At the PBEsol on HSE06 geometries level, interstitial H in 3C-SiC (F-43m) (3C polytype, charge 0, spin 1/2, about Cs symmetry, nucleus: C with 4 Si at 1.89 Å, 5.11 Å from the atom with the most spin) (remark: this charge is never the stable one; the cell is far too small for this state) shows an isotropic ¹³C hyperfine coupling a of 20.4 MHz, an axial ¹³C hyperfine coupling b (A∥ = a + 2b) of 0.04 MHz and a net spin on the atom (in its Voronoi cell) of 0.004 electrons.
At the PBEsol on HSE06 geometries level, F at a substitutional site in cubic diamond (carbon) (charge 0, spin 3/2, about C3v symmetry, nucleus: C with 4 C at 1.54 to 1.55 Å, 2.53 Å from the atom with the most spin, mean of 3 alike) (remark: a state with opposed spins is lower; not HSE06's ground state) shows an isotropic ¹³C hyperfine coupling a of 4.03 MHz, an axial ¹³C hyperfine coupling b (A∥ = a + 2b) of -0.37 MHz and a net spin on the atom (in its Voronoi cell) of 0.017 electrons.